AgAlTe2 (101)/YVO4 (100) interface by r2SCAN+rVV10 -> work of separation 0.413 J/m², shortest distance across 1.81 Å, interface dipole 0.574 eV
RuO2 (110)/MgSe2 (100) interface by r2SCAN+rVV10 (remark: this method failed a lab check: work of separation) -> work of separation 1.45 J/m²
Pmmn Cu3Al(100) on R-3m Bi4Te3(10-14) by r2SCAN+rVV10 (remark: this method failed a lab check: work of separation) -> work of separation 1.32 J/m²
monoclinic Ga2O3 (100)/CuAlSe2 (101) interface by r2SCAN+rVV10 -> work of separation 0.504 J/m², shortest distance across 1.84 Å, interface dipole -1.32 eV
Pnma Sb2Se3(100) on I-42d CuInSe2(110) by r2SCAN+rVV10 -> work of separation 0.288 J/m², shortest distance across 2.54 Å, interface dipole -0.677 eV
hexagonal GaN (11-20)/ZnGa2S4 (100) interface by r2SCAN+rVV10 -> work of separation 0.420 J/m², shortest distance across 2.43 Å, interface dipole 0.801 eV
MgTe2 (100)/cubic BN (100) interface by r2SCAN+rVV10 -> work of separation 0.920 J/m², shortest distance across 2.05 Å, interface dipole -1.18 eV
YSi (010)/Hf5Si3 (10-11) interface by r2SCAN+rVV10 -> work of separation 2.41 J/m², shortest distance across 2.67 Å, contact potential -1.22 eV